At the MS2 level, Sb8Te3 [R-3m, no. 166] shows a D(E) averaged from about 0.4 eV below to about 0.4 eV above E_F of 0.193 states/eV per atom.
According to HSE, the (101) face of ZnHf4Mg [P4/mmm, no. 123] (thickness t = 12.2 Å) has a D(E) averaged from about 0.2 eV below to about 0.2 eV above E_F of 0.558 states/eV per atom.
At the rSCAN level, the point defect Cl_F in Sr2CN2F2 [P-3m1, no. 164] (substitution level 1/8) shows a calculated maximum bandgap in the neighbourhood of the Fermi energy of 3.889 eV and a calculated energy gap between occupied and unoccupied states of 3.889 eV.
According to r²SCAN, the neutral point defect Ni_i in Al9Cu2Ni2Pt2 [P3m1, no. 156] (45-atom host supercell, chemical potentials taken from the elemental phases) has an energy of formation of -0.31 eV.
At the r²SCAN level, the point defect Ga_Au in AuPtRhTi [I-4m2, no. 119] (substitution level 1/8) shows a lattice parameter a of 4.002 Å, a lattice parameter c of 7.574 Å, an average of the 12 shortest interatomic distances from the doping site of 2.738 Å and a relative change in volume per atom of -0.630 %.
At the AM05 level, Fe substituting for Ge (site 3 of 3) in CaGeO3 wollastonite [P-1] (1 in 6) (remark: doubtful: it includes the strain energy of another functional's geometry) shows a ΔE_sub of 1.92 eV.
At the r²SCAN level, WMoNb2Ta8 [I4/mmm, no. 139] shows a calculated density of 15.01 g/cm^3, a mean NN distance of 2.814 Å, a lattice parameter a of 4.633 Å, a lattice parameter c of 19.73 Å, a mean interatomic distance between tungsten and its 8 nearest neighbouring atoms of 2.794 Å and a mean interatomic distance between molybdenum and its 8 nearest neighbouring atoms of 2.794 Å.
At the r²SCAN level, In2O3 [Pbcn, no. 60] shows a calculated energy gap of 1.55 eV. As measured, In2O3 (cubic, Ia-3) has a band gap of 2.8 eV (direct).